DFT results

* InGaZnO₄ with an amorphous structure, O atom (bonded to 1 In, 2 Ga and 1 Zn; 3.65 Å from the defect) at an O vacancy holding two H (charge +2; as one H on metal and a hydroxyl; the missing O was bonded to 1 Ga and 3 Zn; nearest metals Zn at 1.8 Å, Zn at 1.9 Å, Zn at 2.7 Å, Ga at 3.1 Å and In at 3.4 Å): HSE06 on r2SCAN geometries (remark: such values missed their lab check; a learned potential made the glass) ¹⁷O quadrupolar coupling constant C_Q 3.18 MHz